Calculated properties

Q: What does r2SCAN+rVV10 give for cubic MoCo₂Al intermetallic in Fm-3m?
A: The magnetic moment per atom is 0.7 Bohr magnetons per atom.

Task: estimate the DFT-r2SCAN result for a sheet of ZrSnSe4 (+2% uniaxial strain in its plane, at right angles to a shortest lattice vector, other dimensions held).
Answer: calculated band gap 0.0 eV

Task: estimate the PBE+U result for monoclinic cadmium nickel tantalum oxide (Cd₂NiTa₂O₈) in C2/c.
Answer: ΔHf -2.4 eV atom⁻¹

Task: estimate the r2SCAN+rVV10 result for Ga2TeS in P-6m2 (+1.5% biaxial strain in the (0001) plane) (remark: without LO-TO splitting).
Answer: highest optical phonon frequency at Γ 306 1/cm